Computed values

Formula & Case & Method & Remark & Intrinsic coercive field from the path's steepest slope (forward) [MV/cm] & Intrinsic coercive field from the path's steepest slope (backward) [MV/cm] \\
\hline
polar orthorhombic (Pca21) HfO2 with Y on 6.25% of the cation sites and compensating vacancies on 1.56% of the O sites & (001) film at +2% biaxial strain, one quasi-random Hf30Y2O63 cell, uniform polarization reversal with oxygen crossing the cation planes, through Pbcm & DFT (LDA) & the same calculation in r2SCAN+rVV10 missed its lab check; real films switch at far lower fields & 17.7 & 17.0 \\
polar orthorhombic (Pca21) ZrO2 with Ge on 3.12% of the cation sites and Ce on 3.12% of the cation sites & stress-free, one quasi-random Zr30GeCeO64 cell, uniform polarization reversal with oxygen crossing the cation planes, through Pbcm & DFT-PBEsol & the same calculation in r2SCAN+rVV10 missed its lab check; real films switch at far lower fields & 14.1 & 14.4 \\
polar orthorhombic HfO$_{2}$ (space group 29) with cation-site Sc at 12.5% and compensating O vacancies on 3.12% of the O sublattice & (001) epitaxial film, biaxial strain of -2%, alloy modelled by one Hf$_{28}$Sc$_{4}$O$_{62}$ SQS, spatially uniform switching where the spacer layers turn polar and the polar layers turn into spacers & DFT-PBEsol & the same calculation in r2SCAN+rVV10 missed its lab check; real films switch at far lower fields & 11.4 & 10.6 \\
O-deficient orthorhombic Pca2_1 Hf$_{0.5}$Zr$_{0.5}$O$_{2}$ with uncompensated vacancies on 1.56% of the O sites & biaxially strained (+2%) (001) film, single Hf$_{16}$Zr$_{16}$O$_{63}$ SQS, coherent polarization reversal, O-crossing path through Pbcm (cation planes traversed) & r²SCAN+rVV10 & this method missed its lab check; real films switch at far lower fields & 14.0 & 14.0 \\
polar orthorhombic (Pca21) Hf0.5Zr0.5O2 & (011) film at 0% biaxial strain, one quasi-random Hf16Zr16O64 cell, uniform polarization reversal with the polar and spacer layers swapping roles & DFT-PBEsol & the same calculation in r2SCAN+rVV10 missed its lab check; real films switch at far lower fields & 14.1 & 14.1 \\
Mg and Hf co-doped wurtzite AlN (16.7% and 16.7% of cation sites, respectively) & film orientation (0001), biaxial strain -2%, one Al$_{32}$Mg$_{8}$Hf$_{8}$N$_{48}$ SQS, switching path: uniform, via layered hexagonal & DFT (LDA) & the same calculation in r2SCAN+rVV10 missed its lab check; real films switch at far lower fields & 31.3 & 30.6 \\
polar Pca2₁ phase of Hf$_{0.5}$Zr$_{0.5}$O$_{2}$ with 12.5 cat.% Ce & (111) epitaxial film, biaxial strain of -2%, alloy modelled by one Hf$_{14}$Zr$_{14}$Ce$_{4}$O$_{64}$ SQS, spatially uniform switching where the spacer layers turn polar and the polar layers turn into spacers & DFT-r2SCAN & the same calculation in r2SCAN+rVV10 missed its lab check; real films switch at far lower fields & 6.3 & 3.8 \\
polar orthorhombic (Pca21) HfO2 with In on 6.25% of the cation sites and compensating vacancies on 1.56% of the O sites & (111) film at +2% biaxial strain, one quasi-random Hf30In2O63 cell, uniform polarization reversal through the tetragonal structure & r²SCAN+rVV10 & this method missed its lab check; the tetragonal structure is distorted; real films switch at far lower fields & 12.4 & 15.0 \\